DFT results

the gas-phase reaction [LiEt]2 → 2 LiEt was studied in a collision-limit estimate on CCSD(T)//PBE0-D3(BJ) (remark: not checked against measurements), where its log10 of the upper-bound first-order rate constant (s⁻¹) in the high-pressure limit at 200 °C equals -3.0, its log10 of the upper-bound first-order rate constant (s⁻¹) in the high-pressure limit at 300 °C equals 0.8 and its log10 of the upper-bound first-order rate constant (s⁻¹) in the high-pressure limit at 400 °C equals 3.4.
Mg-substituted wurtzite ZnO (50% cation-site substitution) ((0001)-oriented film at +2% epitaxial strain, biaxial, one Zn24Mg24O48 special quasirandom structure, uniform switching through the hexagonal layered (h-BN-type) phase) was studied in DFT-PBEsol, where its spontaneous polarization Ps (half the switched charge along c) equals 70.7 μC cm⁻².
gaseous CClBrI2 (name: bromochlorodiiodomethane) was studied in binary-encounter-Bethe (BEB) theory on Hartree-Fock orbitals with an ωB97M-V threshold (remark: not checked against measurements), where its rate coefficient for ionization by electron impact (Maxwell–Boltzmann distribution, k_BT_e = 2 eV) equals 7.2e-16 m³/s, its rate coefficient for ionization by electron impact (Maxwell–Boltzmann distribution, k_BT_e = 3 eV) equals 5.5e-15 m³/s, its rate coefficient for ionization by electron impact (Maxwell–Boltzmann distribution, k_BT_e = 5 eV) equals 3.3e-14 m³/s and its rate coefficient for ionization by electron impact (Maxwell–Boltzmann distribution, k_BT_e = 10 eV) equals 1.5e-13 m³/s.
H interstitial near the amorphous HfO2/amorphous InGa3Zn2O8 interface (z = 4.9 Å into a-InGa3Zn2O8 (z = 0 at interface 1), nearest bonded atoms 1 O at q = +1, 1 Ga and 1 Zn at q = -1) was studied in HISS (remark: one site in one model; a charge may be bound only by the small cell; its depth differs with its charge; the same calculation in HSE06 missed its lab check), where its U_eff (q = 0) equals -4.67 eV.
An F atom (bonded to Al of the surface; accepting an H bond from O; one of 2 alike) of reacted ClF3 (split into ClFO (with O from the slab, with no bond to the surface) and 2 × F (on Al)) on am-Al2O3 with a surface OH concentration of 7.2 per nm² (adsorbed at an areal density of 0.90/nm²) was studied in PBEsol ΔSCF on r2SCAN+rVV10 geometries (remark: its lab check passed, but had no case like this; one small patch, and a learned potential made the glass; the surface is metastable, as it has a lower form; other products may be lower), where its F 1s core-level binding energy (CLBE, from the surface's pre-adsorption vacuum level, aligned to one measured peak) equals 688.97 eV.
Within rev-vdW-DF2, CH3C(N)N adsorbed on Al/Co-terminated CoAl(110) (remark: this method missed its lab check) is found to have a formation energy (gas-phase references: CH4, NH3, H2) of 1.73 eV.
gaseous TaCl2Br2 (name: dibromodichlorotantalum) was studied in ωB97M-V//ωB97X-D3(BJ), where its positive-ion energy change on relaxing from the neutral's geometry equals -0.40 eV and its energy of the optimised anion relative to the vertically formed anion equals -0.28 eV.
Within RPBE//rev-vdW-DF2, adsorbed CHCHCCHCH on the silicon-terminated (210) surface of HfSi (indexed with b < c < a) (remark: the same calculation in rev-vdW-DF2 missed its lab check) is found to have a formation energy relative to CH4(g) and H2(g) of 6.96 eV.